Simulation summary

the aqueous cleavage of the In-O bond of In(OH)2(H2O)-OZn(OH)(H2O)2 (a cluster model of an oxide of In, Ga, Zn or Sn, such as IGZO or ITO) by H3PO4, 3 further explicit waters, etchant at 1 mol/L, a path on which the metal first binds the new group | PBE0-D3(BJ)/SMD//B3LYP-D4 (remark: this method missed its lab check; the metal has fewer neighbors than in many solids, so may react far more easily than its film; the metal may hold too few waters; ωB97M-V's barriers on metals are below measured ones; forms with a further bridge, which can be much lower, were left out) | maximum Gibbs energy rise from the reactants or any minimum to a later transition state at 25 °C: 24.3 kJ mol⁻¹ | log10(k_Eyring/s⁻¹) per bond at 25 °C with 1 mol/L etchant: 8.5
gas-phase dissociative ionization e⁻ + iPrCpH → C8H11 (SMILES C[C](C)C1=CC=CC1) + H⁺ + 2 e⁻, parent molecule: 1-isopropylcyclopentadiene | B2GP-PLYP-D3(BJ)//ωB97X-D3(BJ) (remark: this method's mean absolute error is over its lab check's limit; spin-contaminated) | Eth (thermochemical, 0 K): 16.83 eV
bare (0001) face of ruthenium, full inhibitor layer of pyridine (bound by pyridine → pyridine*), supercell area 1.57 nm², surface density 2.5 molecules per nm² | transition-state theory on r2SCAN+rVV10 (remark: this method missed its lab check on layers' densities and losses) | log10 of the first-order rate constant for molecular desorption in s⁻¹ at 150 °C: -7.2 | log10 of the first-order rate constant for molecular desorption in s⁻¹ at 250 °C: -2.4 | log10 of the first-order rate constant for molecular desorption in s⁻¹ at 350 °C: 0.8 | log10 of the first-order rate constant for molecular desorption in s⁻¹ at 450 °C: 3.1
indium zinc oxide (amorphous, 1 In per 1 Zn), Zn atom (bonded to 4 O; to 5 O without the defect; 3.81 Å from the defect) at an O vacancy holding one H (charge +1; as H on metal; the missing O was bonded to 1 In and 3 Zn; nearest metals Zn at 1.7 Å, In at 2.2 Å, Zn at 2.4 Å, Zn at 2.5 Å and In at 3.3 Å) | HSE06 on r2SCAN geometries (remark: such values missed their lab check; a learned potential made the glass) | ⁶⁷Zn quadrupolar coupling constant C_Q: 20.2 MHz
MgO [Fm-3m], Hg on Mg's site, in its lowest form at each charge | DD-r2SCAN (remark: not checked against measurements) | relaxation volume ΔV_rel of the 0 charge state: 12.0 Å³ | dE_f/dε for biaxial strain in the (001) plane, tension positive, q = 0: -189 meV/% | dE_f/dε (uniaxial stress ∥ [110], tensile ε > 0, q = 0): -89 meV/%
N2 adsorbed on Co(0001) | optB88-vdW//rev-vdW-DF2 (remark: the same calculation in rev-vdW-DF2 missed its lab check on binding energies) | ΔG_ads (harmonic approximation, 200 °C, 10 Pa): 0.52 eV | ΔG_ads (harmonic approximation, 300 °C, 10 Pa): 0.74 eV | ΔG_ads (harmonic approximation, 400 °C, 10 Pa): 0.95 eV
anatase-type TiO2, (001) film at +3% biaxial strain, space group P41212, the ideal anatase cell's axes a ≤ b, single domain at 0 K and fixed strain | GGA-PBEsol (remark: the same calculation in r2SCAN+rVV10 missed its lab check) | through-thickness large-signal dielectric constant κ for a ±1 MV/cm field swing: 48.7 | out-of-plane polarization change ΔP⊥ under an applied field of 1 MV/cm: 4.23 μC cm⁻² | energy density ∫E dP on charging to 1 MV/cm along the surface normal: 2.07 J/cm³
surface reaction Pt(CH2CHCH2)(CH2CCH2)_ads → Pt(CH2CHCH2)_ads + CH2CCH2_ads over Pt(111) | harmonic transition-state theory on rev-vdW-DF2 (remark: this method missed its lab check on barriers; the saddle has no imaginary mode on a rigid slab) | log10(kf/s⁻¹) at 200 °C: 9.7 | log10(kf/s⁻¹) at 300 °C: 10.2 | log10(kf/s⁻¹) at 400 °C: 10.6 | log10 of the reverse reaction rate per site in s⁻¹ at unit coverages and 300 °C: 9.5